Calculated properties

Formula  Space group  Case  Functional  Remark  Maximum zone-center phonon frequency (no LO-TO splitting) [cm^-1]
Mg2Bi2O7  C2/m  -  HSE06  without LO-TO splitting  845
CoCrN2  P63mc  -  r2SCAN  doubtful: the cells may be in different spin or electronic states, so their differences needn't come from the stated change; without LO-TO splitting  860
MoPt2-type VNi2  -  -2.4% biaxial (001) strain at constant perpendicular cell length  MEAM (force field)  doubtful: it relaxed to a cell whose proportions differ from the given one's by over 8%; without LO-TO splitting  406
β-tungsten monoboride  -  -  HSE06  without LO-TO splitting  671
InGaNSb  R3m  -  PBEsol  without LO-TO splitting  605
BaCoNiSb2  I-4m2  -  PBEsol  without LO-TO splitting  222
HfSnSe2Te2  P-3m1  -2.4% uniaxial strain along [0001]  r2SCAN+D3(BJ)  without LO-TO splitting  244
ordered CaGa0.5Al0.5  R3m  -  HSE06+D3(BJ)  doubtful: differences from other cells or methods may come from unequal k-meshes, smearings or other settings; without LO-TO splitting  363
K2Mg2Si2O7  P-31m  at 4.5 GPa  r2SCAN  without LO-TO splitting  968
InGaBAlP4  Pm  -  r2SCAN  without LO-TO splitting  623
NbPt3  Pm-3m  -  r2SCAN  without LO-TO splitting  167
KHI2  R-3m  -  r2SCAN+D3(BJ)  without LO-TO splitting  773